Computed values

With DFT-HSE06, we obtain for monoclinic KO2 (space group No. 15) a calculated energy band gap of 2.79 eV.
With DFT-r2SCAN, we obtain for orthorhombic BaRh3GeB (space group No. 63) a calculated energy band gap of 0.00 eV.
Calculations on hexagonal Rb5KBi2 (space group No. 187) with DFT-HSE06 yield a calculated energy band gap of 0.30 eV.
With DFT-HSE06, we obtain for monoclinic Cr2Se3 (space group No. 12) a calculated energy band gap of 0.00 eV.